Calculated properties

The neutral barium vacancy in Ba2GaGeN (space group P2_1/m, monoclinic) (2e (0.2, 0.25, 0.96), Ba-rich environment) was studied in r²SCAN+rVV10, where its unrelaxed formation energy equals 4.77 eV.
The neutral nitrogen vacancy in Sc2ZrN3 (space group P-3m1, trigonal) (Wyck. 1b, frac. coords. 0 0 0.5, N-rich environment) was studied in r2SCAN, where its unrelaxed formation energy equals 4.72 eV and its change of net moment equals 0.0 μB.